First-principles data

diamond-cubic Ge in Fd-3m, W on Ge's site, at the measured lattice, charge -1, spin 1/2, about D2d symmetry, nucleus: Ge with 4 Ge at 2.44 to 2.46 Å, 4.01 Å from the atom with the most spin, mean of 8 alike by r²SCAN on HSE06 geometries (remark: the isotropic part lacks core polarization) -> isotropic hyperfine coupling A_iso of the ⁷³Ge nucleus -0.29 MHz, ⁷³Ge dipolar hyperfine constant T (A∥ = a_iso + 2T) -0.28 MHz
zinc-blende SiGe in F-43m, Au on Si's site, an ordered alloy, charge 0, spin 1/2, about Cs symmetry, nucleus: Ge with 3 Si at 2.35 to 2.39 Å and 1 Au at 2.43 Å, 4.06 Å from the atom with the most spin by DD-PBE0 on HSE06 geometries (remark: not the lowest state that a search found; the ground state is unsure; sensitive to the k-mesh; rough, as it's sensitive to the k-mesh; the isotropic part lacks core polarization) -> isotropic hyperfine coupling A_iso of the ⁷³Ge nucleus -1.44 MHz, ⁷³Ge dipolar hyperfine constant T (A∥ = a_iso + 2T) -1.23 MHz
rutile GeO2 in P42/mnm, Fe on Ge's site, charge -1, spin 5/2, about D2h symmetry, nucleus: Ge with 6 O at 1.84 to 1.93 Å, 2.87 Å from the atom with the most spin, mean of 2 alike by r²SCAN on HSE06 geometries (remark: the isotropic part lacks core polarization) -> isotropic hyperfine coupling A_iso of the ⁷³Ge nucleus -0.99 MHz, ⁷³Ge dipolar hyperfine constant T (A∥ = a_iso + 2T) -0.12 MHz